Computed values

C migration by the interstitial mechanism in monoclinic HfO2 in P21/c (path: the lowest for long-range travel along one line, charge +4) was studied in GGA-PBEsol (remark: a rival form or path lies close; not checked against measurements), where its lowest eigenvalue of the saddle-point elastic dipole tensor relative to the orientation-averaged ground state (positive for lattice expansion) equals -19.0 eV, its second-largest eigenvalue of the migration dipole tensor P_sad − ⟨P_gs⟩, ground state averaged over its orientations, positive sign for dilation equals -7.5 eV and its max. principal value of the migration dipole tensor, transition state minus orientational average of the ground state (> 0 for expansion) equals 10.1 eV.